Calculated properties

Q: What does r2SCAN meta-GGA give for Cs₂BeSi (Cmcm) (remark: doubtful: it includes the strain energy of another functional's geometry)?
A: The formation enthalpy is 0.1 eV/atom.

Q: What does HSE06+D3(BJ) give for ordered SnS₀.₂₅Se₁.₅Te₀.₂₅ (P3m1) (uniaxial [11-20] strain of +3%)?
A: The DOS within ~0.4 eV of EF is 0.093 states/eV per atom.

Task: estimate the r2SCAN+SOC result for AlGa₂ (I4/mmm).
Answer: DOS within ~0.2 eV of EF 0.370 states/eV per atom and mean Fermi velocity ⟨vF⟩ 13.09 10⁵ m/s

Q: What does DFT (PBEsol) give for Hg₄SnSe₅ (R-3m)?
A: The volume per atom is 24 Å3/atom.

Task: estimate the r2SCAN meta-GGA result for Ba₂Mg₄NiPt (Pm).
Answer: DOS within ~0.4 eV of EF 0.573 states/eV per atom

Task: estimate the r2SCAN meta-GGA result for Pb₂HfNbSe₆ (P4/mmm).
Answer: formation enthalpy -0.7 eV/atom

Task: estimate the r2SCAN+D3(BJ) result for MgCu₂F₁₂ (P-4m2) (at p = 1 GPa).
Answer: volume per atom 12 Å3/atom

Task: estimate the DFT (PBEsol) result for GaAl₂PAs₂ (Imm2).
Answer: lattice parameter a 3.961 Å, b lattice parameter 11.88 Å, c-axis lattice parameter 5.601 Å, crystal density 3.836 g cm⁻³, average distance from each atom to its closest neighbor 2.397 Å and shortest center-to-vertex distance in the As coordination polyhedron 2.447 Å

Q: What does SCAN give for CaMnF₆ (Fm-3m)?
A: The theoretical band gap is 3.7 eV.

Task: estimate the PBEsol+DMFT result for TaCoIr (Pmma).
Answer: maximum long-time d-shell magnetic moment in the paramagnetic phase 0.171 μB, highest instantaneous on-site magnetic moment of the d electrons 1.471 μB and quasiparticle mass enhancement factor m*/mb 1.260

Task: estimate the DFT (PBEsol) result for ScInSe₂ (R-3m).
Answer: shear modulus (VRH average) 28.07 GPa, Young's modulus (Voigt–Reuss–Hill average) 70.13 GPa, elastic stiffness coefficient c11 84.20 GPa, elastic stiffness coefficient c12 22.90 GPa, elastic stiffness coefficient c13 29.49 GPa and elastic stiffness coefficient c33 88.17 GPa

Q: What does r2SCAN+SOC give for Rh₄Cu₂In₂BC (I4/mmm)?
A: The volume per atom is 13 Å3/atom.

Q: What does DFT-LDA give for rhombohedral tetraaluminium tricarbide (+1.12% [0001]/[11-20] shear strain)?
A: The theoretical min. direct gap is 1.962 eV.

Q: What does rev-vdW-DF2 give for Sn₃ZrS₃Se₅ (P3m1)?
A: The hole effective mass mh* harmonically averaged over directions is 0.821 m₀.

Task: estimate the PET-OMat-S (machine-learned potential) result for NaHoO₂ (R-3m).
Answer: volume per atom 14 Å3/atom

Q: What does GW (G0W0 from PBEsol) give for Ba2GaNbO6 (P4/mmm) (-2.4% uniaxial strain along [100])?
A: The theoretical band gap is 2.4 eV.

Task: estimate the r2SCAN meta-GGA result for TiFe₂Ga₅ (I4/mmm).
Answer: formation enthalpy -0.2 eV/atom

Task: estimate the MACE-MPA-0 (machine-learned potential) result for ordered GaTe₀.₅S₀.₅ (P4/mmm).
Answer: elastic stiffness coefficient c44 20.36 GPa, Poisson's ratio (Hill) 0.297, speed of sound (longitudinal, polycrystalline) 4.066 km s⁻¹, transverse elastic wave velocity in the polycrystal 2.184 km s⁻¹ and Debye temperature from elastic constants 255.8 K

Task: estimate the DFT (PBEsol) result for BaYBS4 (C2/m) (remark: doubtful).
Answer: hole effective mass mh* harmonically averaged over directions 0.850 m₀

Task: estimate the PBEsol0 result for In4Ga2P5As (P3m1).
Answer: theoretical min. direct gap 1.526 eV

Task: estimate the DFT (PBEsol) result for SmYCo (Immm) (+0.5% biaxial strain in the (100) plane) (remark: doubtful).
Answer: volume per atom 25 Å3/atom

Task: estimate the r2SCAN meta-GGA result for Hf₄RuAg₃ (P4/mmm).
Answer: crystal density 12.60 g cm⁻³, average distance from each atom to its closest neighbor 2.888 Å, lattice parameter a 3.186 Å, c-axis lattice parameter 14.79 Å and first-shell ⟨d⟩ at the Hf site 3.078 Å

Q: What does DFT (PBEsol) give for Li₂HgSiS₃Se (P1)?
A: The theoretical band gap is 2.3 eV.

Q: What does HSE12 give for Ru₁₂AlSi₃ (P4/mmm)?
A: The volume per atom is 13 Å3/atom.